HSE06 hybrid DFT run on LaYCuZn [P4mm] finished: elastic constant C13 = 42.21 GPa, elastic constant C33 = 82.47 GPa, elastic constant C44 = 27.96 GPa, isotropic Poisson ratio (VRH) = 0.289, longitudinal acoustic velocity (polycrystalline average) = 3.847 km s⁻¹, transverse elastic wave velocity in the polycrystal = 2.097 km s⁻¹